Calculated properties

tetragonal Ni6GeSi (P4/mmm) / PBE (remark: doubtful) / density of states within about 0.2 eV of the Fermi level: 0.490 states/eV per atom
hexagonal Co4InGa (P-6m2) / PBE / calculated band gap: 0.00 eV
cubic AlB3Sb4 (P-43m) / PBEsol / volume: 20.7 Å³ per atom
tetragonal AgGaSn (I4mm) / PBE+D3(BJ) (remark: doubtful) / mean Fermi velocity: 10.79 10⁵ m/s